1. BaSrCoO4 in P2_1/m: r²SCAN+U largest spin moment within a sphere 2.93 μB
2. FeCo5Ga6 in Immm: r2SCAN log moment slope with log volume 3.99, hydrostatic bulk modulus 161 GPa
3. SrCaAg2 in Amm2: r2SCAN colour CIELAB (L*) 85, colour CIELAB (a*) 0.00, colour CIELAB (b*) 2, colour CIELAB (C*) 2
4. Nb2AlB6 in P6/mmm: r2SCAN quadrupole coupling size (Al) 2.84 MHz, highest NQR line (Al) 0.852 MHz
5. Y5Sb2 in C2/c: r²SCAN+rVV10 magnetisation 0.14 T, spin polarisation at Fermi level 21 %
6. Sc2TaCo3 in Cmmm: r2SCAN resistivity times mean free path along worst axis 29.3 ×10⁻¹⁶ Ω m², spin polarisation of current 60 %
7. ScInAl2 in P4/mmm: r2SCAN resistivity times mean free path along worst axis 15.2 ×10⁻¹⁶ Ω m²
8. K3LiNiO4 in C2/c: r²SCAN+U site moments (Ni) 1.04 μB
9. Rb2OsO2F4 in C2/m: r2SCAN field gradient Vzz (Rb) -1.46 ×10²¹ V/m², field gradient's asymmetry (Rb) 0.41, quadrupole coupling size (Rb) 4.71 MHz, highest NQR line (Rb) 2.42 MHz, field gradient Vzz (O) -7.58 ×10²¹ V/m², field gradient's asymmetry (O) 0.03
10. RbZn4As3 in R-3m: r2SCAN nearest neighbours (Zn–As) 2.43 Å, nearest neighbours (Rb–As) 3.48 Å
11. Mg3IrZn8 in R3m: r2SCAN mean Bader charge (Mg) 1.58 e, mean Bader charge (Ir) -1.44 e, mean Bader charge (Zn) -0.41 e
12. La3Ir7Cu2 in R-3m: r2SCAN plasma frequency 2.48 eV, rms Fermi velocity 2.72 ×10⁵ m/s, resistivity times mean free path 23.7 ×10⁻¹⁶ Ω m², lowest plasma frequency 2.08 eV, highest plasma frequency 2.66 eV, resistivity times mean free path along best axis 21.5 ×10⁻¹⁶ Ω m²